DFT results

With r2SCAN, we obtain for monoclinic Ge2Mg2Se3Te in Cm a directionally averaged hole effective mass (harmonic mean) of 0.275 mₑ and a median of the energy distribution of optical transitions of 3.211 eV.